Calculated properties

formula, symmetry, method, remark, result
Ge1 N1, "Pnnm, No. 58", HSE, doubtful: the cell may not be fully relaxed, atomic volume 14.5 Å^3/atom
C1 Co1 La2 Li1, "P4/mmm, No. 123", MACE-MPA-0 (machine-learned potential), without LO-TO splitting, highest optical phonon frequency at Γ 713 1/cm